Computed values

| compound | symmetry | case | method | remark | isotropic ⁹¹Zr hyperfine coupling a [MHz] |
|---|---|---|---|---|---|
| monoclinic ZrO2 | P21/c | Cl on O's site next to Sc on Zr's site, charge -1, spin 1/2, on the O site with 3 Zr at a mean 2.09 Å, about C1 symmetry, nucleus: Zr with 7 O at 2.07 to 2.28 Å, 3.14 Å from the atom with the most spin | PBEsol on HSE06 geometries | hardly checked against measurements for such a metal; much of the isotropic part may be the PAW potential's error; the isotropic part is numerically unsure by about 3 MHz; the orbital term is left out, and may be large; the isotropic part lacks core polarization | 20.1 |